Ti2InN (P63/mmc), -0.8% uniaxial strain along [1-100] by r2SCAN → mean strain normal to the load axis 0.191 %
ZnGaSnSb3 (Imm2) by PET-OMAD-S (machine-learned potential) (remark: without LO-TO splitting) → ω_max(Γ) 207 cm^-1
Pd₂FeZr (I4/mmm, No. 139) by PBEsol+SOC → net spin moment 0.60 μB/atom
SnAg₃F₇ (R3m, No. 160) by LDA → calculated bandgap 0.52 eV
AlCsS₂ (C2/c, No. 15) by HSE06 → mean atomic volume 31.9 A^3/atom
Ag₃CdTi₄Zr₄ (I4mm, No. 107), at the lattice parameters of Zr₄Ti₄CuAg₃ by rVV10 → N(E) within ~0.4 eV of E_F 0.938 states/eV per atom
C₄H₂N₄S₄ (C2/c, No. 15), at 1.5 GPa by r²SCAN+D3(BJ) → calculated bandgap 3.33 eV
AlTaK₂O₆ (Fm3̄m, No. 225), uniaxially strained by -3% along [001] by HSE06 → N(E) within ~0.2 eV of E_F 0.433 states/eV per atom, strain energy E_s 9.435 meV per atom, stress along the uniaxial loading direction (positive for tension) -9.006 GPa
WIn₆O₁₂ (R3̄, No. 148), ε_biax = -1.5% in the (112̄0) plane by HSE06 → calculated min. direct gap 3.863 eV, strain energy E_s 5.147 meV per atom, average of the two in-plane principal stresses (tension taken as positive) -4.205 GPa
CsPbBr3 (I4/mcm) by PET-OMat-S (machine-learned potential) → relative total energy (Pm3̄m phase taken as zero) -14.28 meV per atom
VZr₈ (I4/mmm, No. 139), ε_biax = -3% in the (001) plane by r2SCAN → calculated bandgap 0.00 eV
Mo2Ir3Co3 (P-6m2) by r2SCAN → length of lattice vector a 5.373 Å, lattice parameter c 4.256 Å, density 14.75 g/cm³, mean NN distance 2.631 Å
Ag2CdZrSSe3 (Amm2) by MACE-MPA-0 (machine-learned potential) → mean atomic volume 28.9 A^3/atom
In₃WMo₂O₁₂ (C2/m, No. 12), at the lattice parameters of Mo₂WAl₃O₁₂ by r2SCAN → N(E) within ~0.4 eV of E_F 0.197 states/eV per atom
FeTiSi₂ (Fm3̄m, No. 225) by LDA → net spin moment 0.45 μB/atom
SeO2 (Pmc21), -1.5% biaxial strain in the (100) plane by PBE0 → onset energy of strong light absorption (abs. coeff. 10/μm) 6.413 eV, reflectance R at λ = 589 nm 10.74 %, refractive index n (λ = 589 nm) 1.975, optical extinction coefficient at a wavelength of 589 nm 0.000, refractive index n (λ = 193 nm) 3.024, optical extinction coefficient at a wavelength of 193 nm 0.150 [experiment: unstrained SeO2 (P42/mbc): refractive index = 1.76 (at 589 nm)]